| Compound | Space group | Method | Average volume per atom [Å3/atom] |
|---|---|---|---|
| TaNb2N3 (tantalum niobium nitride) | Pmn2_1 | r²SCAN | 10.8 |